We ran DFT (PBEsol) on PbCdSSe [#156] and found that its static ε_r is 20.9.
When Cd2Zn3S2Se3 [Imm2] (-2.25% uniaxial strain along [010], other dimensions held) is calculated with DFT (PBEsol) (remark: doubtful), the average ε_∞ is 7.135 and the directionally averaged long-wavelength refractive index is 2.671.
We ran WC on rubidium technetium fluoride (RbTcF6) [#225] (under biaxial strain of +3% in the (110) plane) and found that its strain energy is 2.549 meV per atom and its mean in-plane normal stress in the tension-positive convention is 0.471 GPa.
We ran PET-OMat-S (machine-learned potential) on zirconium platinum arsenide (ZrPt5As) [#123] and found that its lowest q = 0 optical phonon frequency ν_opt (minus sign if imaginary) is 73.31 cm⁻¹.